Relaxed structures from a DFT study of these cases, among others:
- the reaction HCl(g) → HCl(surface, split or whole) on a rearranged form of amorphous InGaZnO4 with OH, after adsorbing 0.9 HCl per nm²
- the removal of one surface atom as H2O(g) on a rearranged form of amorphous InGaZnO4 with OH, after adsorbing 0.9 HCl per nm²
- the reaction HCl(g) → HCl(surface, split or whole) on a rearranged form of amorphous InGaZnO4 with OH, after adsorbing 1.7 HCl per nm²
- the removal of one surface atom as ZnCl2(g) on a rearranged form of amorphous InGaZnO4 with OH, after adsorbing 1.7 HCl per nm²
- the removal of one surface atom as H2O(g) on a rearranged form of amorphous InGaZnO4 with OH, after adsorbing 1.7 HCl per nm²
- the reaction HCl(g) → HCl(surface, split or whole) on a rearranged form of amorphous InGaZnO4 with OH, after adsorbing 3.4 HCl per nm²
- the removal of one surface atom as GaCl3(g) on a rearranged form of amorphous InGaZnO4 with OH, after adsorbing 3.4 HCl per nm²
- the removal of one surface atom as ZnCl2(g) on a rearranged form of amorphous InGaZnO4 with OH, after adsorbing 3.4 HCl per nm²

They can include metastable forms and reference structures, such as a clean host or a free molecule. Learned potentials proposed many of the starting structures, and made any amorphous part.

The surface at one coverage (Cl8Ga12H22In12O55Zn12), relaxed in r2SCAN+rVV10 with the first 49 atoms held:
121
Lattice="10.829 0 0 0.3179 10.7511 0 0 0 32" pbc="T T F"
H 6.159 1.301 2.038
H 9.985 6.903 2
O 6.706 1.677 2.732
H 1.831 8.44 2.737
O 10.09 6.826 2.95
O 8.868 9.608 3.05
H 6.772 5.285 3.134
O 2.513 8.651 3.381
H 3.297 10.146 3.561
Zn 3.717 7.121 3.902
Zn 6.086 3.032 4.03
O 6.423 4.947 3.963
O 2.601 5.678 4.016
In 7.698 0.346 4.124
Zn 0.766 6.134 4.088
Ga 9.493 8.29 4.071
O 3.888 10.652 4.162
O 5.386 7.717 4.442
O 4.489 2.702 5.114
O 0.259 7.92 5.051
O 1.716 3.176 5.243
Zn 1.709 9.127 5.236
Ga 4.83 9.322 5.173
O 7.258 2.042 5.269
In 2.622 1.39 5.402
H 9.552 5.044 5.396
O 10.501 5.272 5.447
O 6.345 10.305 5.376
O 8.415 7.617 5.45
In 3.377 4.463 5.578
In 6.727 6.307 5.645
O 9.246 10.389 5.787
O 0.994 0.127 5.881
O 3.435 8.629 6.243
In 5.629 1.426 6.6
O 8.09 4.944 6.619
O 4.987 5.459 6.582
Ga 10.218 0.599 6.681
O 9.913 2.411 6.734
Zn 8.079 2.971 6.749
In 10.23 7.105 6.838
In 7.68 9.351 6.783
In 0.573 3.853 6.89
O 3.678 0.929 7.12
O 2.184 5.177 7.183
Zn 4.381 7.154 7.381
O 6.287 7.765 7.385
O 6.467 2.804 7.964
Zn 2.419 8.977 7.968
O 0.567 8.513 7.8
O 6.585 0.115 8.029
Zn 5.765 4.622 8.201
O 10.421 5.428 8.197
O 1.483 2.336 8.252
O 8.781 8.281 8.37
O 9.89 0.326 8.517
Ga 2.816 1.146 8.699
Ga 8.766 4.908 8.806
O 3.222 7.313 8.897
Ga 10.244 9.31 9.016
H 6.194 9.8 9.031
O 7.111 5.716 9.16
Ga 7.167 7.561 9.21
O 8.823 3.02 9.32
O 4.172 4.436 9.327
In 2.254 5.267 9.271
O 2.434 10.336 9.313
In 7.28 1.522 9.428
In 10.703 2.132 9.538
H 3.699 7.505 9.735
O 6.108 9.097 9.742
O 4.117 1.597 9.996
O 1.033 3.835 10.508
Ga 4.658 3.304 10.639
O 10.975 8.94 10.644
H 0.992 7.329 10.708
O 8.008 0.11 10.765
H 3.75 1.126 10.843
O 6.444 2.966 10.84
O 9.128 5.108 10.768
O 1.269 6.391 10.782
O 7.845 7.882 11.123
Zn 1.784 10.21 11.183
Ga 7.111 9.573 11.281
O 0.25 1.185 11.352
H 10.387 8.874 11.416
Ga 7.904 3.877 11.472
Ga 10.835 5.215 11.486
Cl 4.637 6.908 11.615
O 2.832 0.802 11.953
Zn 9.289 0.747 12.136
O 3.551 3.62 12.074
In 1.655 2.579 12.285
O 8.742 2.594 12.513
O 7.287 5.21 12.619
Ga 8.179 6.851 12.6
H 3.285 0.455 12.731
O 10.029 6.607 12.672
O 2.094 8.979 12.674
H 4.045 3.784 12.911
Cl 5.983 10.382 12.923
H 9.492 3.04 12.957
O 0.142 4.001 12.965
H 6.604 5.068 13.303
Zn 3.314 7.631 13.254
H 1.394 9.156 13.317
H 10.484 6.961 13.446
Cl 9.909 9.851 13.553
H 0.381 4.43 13.8
Cl 2.05 6.018 14.376
Cl 7.532 7.584 14.533
H 5.21 8.664 14.532
Cl 5.199 4.076 14.595
Cl 2.021 2.323 14.764
O 4.345 8.316 14.791
Zn 3.16 4.245 15.547
H 4.527 7.699 15.57
H 5.679 6.199 16.507
O 4.983 6.808 16.779
H 4.328 6.249 17.238
Cl 2.937 4.567 17.663

The surface at one coverage (Cl8Ga12H22In12O55Zn12), relaxed in r2SCAN+rVV10 with the first 49 atoms held:
121
Lattice="10.829 0 0 0.3179 10.7511 0 0 0 32" pbc="T T F"
H 6.159 1.301 2.038
H 9.985 6.903 2
O 6.706 1.677 2.732
H 1.831 8.44 2.737
O 10.09 6.826 2.95
O 8.868 9.608 3.05
H 6.772 5.285 3.134
O 2.513 8.651 3.381
H 3.297 10.146 3.561
Zn 3.717 7.121 3.902
Zn 6.086 3.032 4.03
O 6.423 4.947 3.963
O 2.601 5.678 4.016
In 7.698 0.346 4.124
Zn 0.766 6.134 4.088
Ga 9.493 8.29 4.071
O 3.888 10.652 4.162
O 5.386 7.717 4.442
O 4.489 2.702 5.114
O 0.259 7.92 5.051
O 1.716 3.176 5.243
Zn 1.709 9.127 5.236
Ga 4.83 9.322 5.173
O 7.258 2.042 5.269
In 2.622 1.39 5.402
H 9.552 5.044 5.396
O 10.501 5.272 5.447
O 6.345 10.305 5.376
O 8.415 7.617 5.45
In 3.377 4.463 5.578
In 6.727 6.307 5.645
O 9.246 10.389 5.787
O 0.994 0.127 5.881
O 3.435 8.629 6.243
In 5.629 1.426 6.6
O 8.09 4.944 6.619
O 4.987 5.459 6.582
Ga 10.218 0.599 6.681
O 9.913 2.411 6.734
Zn 8.079 2.971 6.749
In 10.23 7.105 6.838
In 7.68 9.351 6.783
In 0.573 3.853 6.89
O 3.678 0.929 7.12
O 2.184 5.177 7.183
Zn 4.381 7.154 7.381
O 6.287 7.765 7.385
O 6.467 2.804 7.964
Zn 2.419 8.977 7.968
O 0.568 8.503 7.817
O 6.579 0.111 8.025
O 1.474 2.318 8.24
Zn 5.761 4.621 8.202
O 10.421 5.429 8.186
O 8.783 8.284 8.382
O 9.889 0.323 8.522
Ga 2.815 1.143 8.697
Ga 8.759 4.915 8.785
O 3.225 7.312 8.899
Ga 10.247 9.308 9.028
H 6.171 9.786 9.043
O 7.104 5.719 9.155
Ga 7.166 7.566 9.226
O 8.805 3.026 9.331
O 4.156 4.392 9.294
In 2.254 5.253 9.267
O 2.426 10.335 9.316
In 7.257 1.52 9.43
In 10.691 2.146 9.532
H 3.703 7.507 9.732
O 6.094 9.087 9.756
O 4.129 1.576 9.989
O 1.015 3.835 10.472
Ga 4.655 3.296 10.631
O 9.135 5.132 10.736
H 1.023 7.324 10.698
O 10.99 8.977 10.674
O 7.955 0.137 10.791
H 3.751 1.114 10.828
O 6.442 2.973 10.845
O 1.296 6.389 10.785
O 7.826 7.886 11.133
Zn 1.737 10.256 11.176
Ga 7.085 9.578 11.318
O 0.217 1.198 11.36
Ga 7.912 3.901 11.436
H 10.402 8.857 11.442
Ga 10.828 5.235 11.48
Cl 4.67 6.704 11.594
O 2.789 0.8 11.941
Zn 9.25 0.798 12.144
O 3.537 3.593 12.059
In 1.628 2.592 12.288
O 8.79 2.667 12.509
O 7.315 5.209 12.613
O 10.042 6.656 12.639
Ga 8.201 6.85 12.595
H 3.267 0.452 12.707
H 4.064 3.682 12.893
H 9.476 3.116 13.036
O 0.277 4.117 12.996
Cl 5.854 10.191 12.955
Cl 2.115 8.9 13.093
H 6.636 5.035 13.297
Zn 3.335 6.969 13.332
H 10.433 6.894 13.513
Cl 9.601 9.89 13.549
H 0.841 4.649 13.615
O 2.156 5.63 14.138
Cl 5.226 3.978 14.49
Cl 7.548 7.478 14.595
Cl 2.058 2.322 14.791
H 1.613 6.16 14.752
H 5.343 7.411 14.939
H 0.341 8.3 14.885
O 4.372 7.408 15.013
O 10.992 7.369 15.082
Zn 3.141 4.328 15.334
H 10.249 7.37 15.697
H 4.134 6.879 15.806
Cl 3.154 5.432 17.212
